Compound & System & Method & Remark & Gallium 2p3/2 ionisation energy referred to the adsorbate-free surface's vacuum level after calibration against a single measured line [eV] \\
\hline
a-InGaZnO$_{4}$ functionalized with OH at 6.9 groups/nm² & surface Ga atom (bonded to 4 O, and to O of the adsorbate; 2.4 Å below the adsorbate-free surface's top heavy atom) beside intact adsorbed HCOOH, coverage = 0.86/nm2 & HSE06 ΔSCF on r2SCAN+rVV10 geometries & its lab check passed, but had no case like this; one small patch, and a learned potential made the glass; the surface is metastable, as it has a lower form; its calibration, in a metal, may not carry over & 1122.51 \\